First-principles data

formula; space group; functional; remark; result; experiment
SeCl4; C2/c; rev-vdW-DF2; -; energy of formation -0.5 eV per atom; formation enthalpy -188.7 kJ/mol (monoclinic, 298 K)
spinel sodium tungstate; -; r2SCANh; -; lattice constant a 9.073 Å; a = 9.13 Å (spinel, 298 K)
chromium hexacarbonyl; Pnma; BEEF-vdW, with its ensemble's spread; -; energy of formation -0.8 eV per atom; -
GdCd4O(BO3)3; Cm; HSEsol; -; calculated band gap 3.7 eV; -
LuNi2B2C; I4/mmm; optB86b-vdW; -; net moment 0.0 μB per atom; -
Bi4Si3O12; I-43d; vdW-DF3-opt2; -; "isotropic shear modulus 53.2 GPa; isotropic Young's modulus 126 GPa; isotropic Poisson's ratio 0.188; elastic constant C11 145 GPa; elastic constant C12 28.6 GPa; elastic constant C13 28.6 GPa"; -
iron orthosilicate olivine; -; B3LYP; from a calculation that gave no moduli; "elastic constant C11 159 GPa; elastic constant C12 88.4 GPa; elastic constant C13 65.1 GPa; elastic constant C33 244 GPa; elastic constant C44 32.4 GPa; elastic constant C66 -20.9 GPa"; -
Sb5O7I; P21/c; LAK; -; energy of formation -1.3 eV per atom; -
beta-AgI; P63mc; HSE06+D3; -; "lattice constant a 4.566 Å; lattice constant c 7.489 Å"; a = 4.58, c = 7.49 Å (hexagonal, X-ray diffraction)
cubic CsPbCl3; Pm-3m; vdW-DF2; -; "isotropic shear modulus 9.23 GPa; isotropic Young's modulus 24.4 GPa; isotropic Poisson's ratio 0.319; elastic constant C11 50.8 GPa; elastic constant C12 8.2 GPa; elastic constant C13 8.2 GPa"; shear modulus 5.67 GPa (cubic perovskite, single crystal, 323 K, isotropic Hill average from single-crystal elastic constants, ultrasonic pulse), Poisson's ratio 0.373 (cubic perovskite, single crystal, 323 K, isotropic Hill average from single-crystal elastic constants, ultrasonic pulse)
K3NaSn3Se8; P4/nbm; r2SCAN+D4; -; "lattice constant a 8.153 Å; lattice constant c 13.742 Å"; -
A15 vanadium-gallium; -; vdW-DF-cx; -; spin moment of V 0.00 μB; -